Al5BiSb4 (I-4m2, #119) | PBEsol | mean electron effective mass 0.05 m_e
AlIn3N4 (Pm, #6), -1.5% biaxial strain in the (001) plane | r2SCAN | mean electron effective mass 0.11 m_e
AlGa2N6Sc3 (P3m1, #156) | AM05 | mean electron effective mass 0.27 m_e
HI2K3 (P4/mmm, #123), on the lattice of Rb3HI2 | r2SCAN+D3(BJ) | mean electron effective mass 0.49 m_e
RuTeTi (F-43m, #216) | PBE | mean electron effective mass 0.65 m_e
CdGe2O6Zn (R3, #146) | PBEsol | mean electron effective mass 0.21 m_e
wurtzite GaN, -2% biaxial strain in the (0001) plane | PBE | mean electron effective mass 0.17 m_e; vs measured: unstrained GaN (wurtzite, P63mc): electron mass 0.2 m_e (300 K)
CO4Si (C2221, #20) | PBEsol | mean electron effective mass 0.57 m_e
O6SnSr2Zr (Fm-3m, #225) | r2SCAN | mean electron effective mass 0.38 m_e
AlCsSeTe (Fmmm, #69), -1.5% uniaxial strain along [010] | PBE | mean electron effective mass 0.45 m_e
GaY2N3 (P3m1) | r2SCAN+rVV10 | mean electron effective mass 0.21 m_e
La3NbO7 (Cmcm, #63), -1.2% uniaxial strain along [100] | r2SCAN (remark: doubtful) | mean electron effective mass 1.47 m_e
normal spinel Ga2MnO4 | PBEsol (remark: not the ground state) | mean electron effective mass 0.17 m_e
HfO8Ti2Zr (C222, #21), +1.6% uniaxial strain along [001] | PBEsol | mean electron effective mass 0.74 m_e
BaO9Sr2Ti3 (P-3m1, #164) | r2SCAN | mean electron effective mass 0.62 m_e
Al2Ga2O8Si (C2/m, #12) | r2SCAN | mean electron effective mass 0.36 m_e
Al6As3P2Sb (Cm, #8), on the lattice of Ga6P2As3Sb | PBEsol | mean electron effective mass 0.32 m_e
O6Pb2TiZr (Pmm2, #25) | RPBE (remark: doubtful) | mean electron effective mass 1.06 m_e
Ga3InP4 (R3m, #160), +3% biaxial strain in the (0001) plane | MS2 | mean electron effective mass 0.17 m_e
B1 BrK | r2SCAN | mean electron effective mass 0.39 m_e; vs measured: electron mass 0.71 m_e (rock salt, polaron mass)
Al3O8ScZn2 (Cm, #8) | PBEsol | mean electron effective mass 0.33 m_e
Mg2InGa3O8 (R-3m), +0.8% biaxial strain in the (0001) plane | r2SCAN | mean electron effective mass 0.29 m_e
MgO2Zn (P3m1, #156), -2% biaxial strain in the (10-10) plane | GLLB-SC | mean electron effective mass 0.33 m_e
BiKO6Zr2 (Fm-3m, #225) | PBE (remark: doubtful) | mean electron effective mass 0.26 m_e
GeO6Si2 (C222, #21), +3% biaxial strain in the (001) plane | r2SCAN (remark: doubtful: the differences between the cells may be largely numerical noise or rounding) | mean electron effective mass 0.52 m_e
As3Ga5InP3 (P3m1, #156), at 3 GPa | LDA | mean electron effective mass 0.04 m_e
beta-quartz O2Si | r2SCAN | mean electron effective mass 0.52 m_e; vs measured: O2Si (amorphous): electron mass 0.5 m_e (film, tunnelling effective mass, thermally grown thin oxide, Fowler-Nordheim tunnelling)
WMoO6 (P4cc), -2.25% biaxial strain in the (001) plane, other dimensions held | r2SCAN (remark: doubtful) | mean electron effective mass 0.31 m_e
Ba2H3NO6 (P-62m, #189), -1% uniaxial strain along [0001] | PBE+D4 | mean electron effective mass 3.80 m_e
pyrochlore La2Ti2O7 (Fd-3m), +3% biaxial strain in the (001) plane | PBE | mean electron effective mass 0.93 m_e
C4Si3Sn (Amm2, #38) | GFN1-xTB (tight binding) | mean electron effective mass 0.42 m_e
Bi2S3Sb2Te3 (Cm, #8), +1% biaxial strain in the (010) plane | PBE+D3(BJ) | mean electron effective mass 0.17 m_e